Hg2MgBe2Se3Te2 (Cm, No. 8) by DFT (LDA) (remark: doubtful: it includes the strain energy of another functional's geometry) -> energy of mixing from Hg2Be3Se3Te2 and Hg2Mg3Se3Te2 in the Cm structure 35.91 meV/atom